Computed values

PBE+D3(BJ) run on Zn2Hg2SeSTe2 (P3m1), periodic 1/1 multilayer finished: calculated bandgap = 0.00 eV